Computed values

At the PBE+D3(BJ) level, TiVS$_{4}$ (space group P$\bar{3}$m1) shows a V/N of 16.9 Å^3/atom.
According to PBEsol, Si2CGe (space group R3m) (+4.5% biaxial strain in the (0001) plane) has a V/N of 17.2 Å^3/atom.
At the PET-OMat-S (machine-learned potential) level, NbAsI (space group Cm) (-3% uniaxial strain along [100]) shows a V/N of 27.3 Å^3/atom.
At the SevenNet-0 (machine-learned potential) level, LuRbTe$_{2}$ (space group I4/mcm) shows a V/N of 41.0 Å^3/atom.
According to PBEsol, Hf$_{5}$NbN$_{6}$ (space group C2/m) (+1% uniaxial strain along [100]) has a V/N of 11.2 Å^3/atom.
According to PBE, Sn$_{2}$GeSiO$_{8}$ (space group Cmm2) (-1.5% biaxial strain in the (010) plane) has a V/N of 10.4 Å^3/atom.
At the r2SCAN+D3(BJ) level, ZnSn$_{3}$O$_{4}$ (space group I4mm) (+1% uniaxial strain along [001]) shows a V/N of 16.9 Å^3/atom.
According to PBE+U, Eu3Co7Ni2Ga6 (space group Amm2) has a V/N of 15.8 Å^3/atom.
At the LDA level, ordered Ga$_{0.5}$Al$_{0.5}$N (space group P3m1) shows a V/N of 10.7 Å^3/atom.
At the r2SCAN+D3(BJ) level, PbSiAs$_{2}$ (space group R3m) shows a V/N of 28.9 Å^3/atom.
According to optB88-vdW, ordered W$_{0.25}$Mo$_{0.75}$Se$_{2}$ (space group Imm2) has a V/N of 21.5 Å^3/atom.
According to PBEsol, WMnCo$_{2}$P$_{2}$ (space group Pmn2$_{1}$) (+2% biaxial strain in the (100) plane) has a V/N of 11.6 Å^3/atom.